Simulation summary

Within r2SCAN, C<sub>3</sub>TaTi<sub>2</sub> (P-3m1) is found to have an atomic volume of 10.5 Å³/atom.
Bi<sub>3</sub>Pt<sub>2</sub>Sb (P2<sub>1</sub>) was studied in r2SCAN+rVV10, where its atomic volume equals 24.7 Å³/atom.
LaMg<sub>12</sub> (I4/mmm) was studied in r2SCAN, where its atomic volume equals 24.2 Å³/atom.
Within r2SCAN+U, AgMn<sub>2</sub>O<sub>8</sub>P<sub>2</sub> (P-1) is found to have an atomic volume of 12.6 Å³/atom.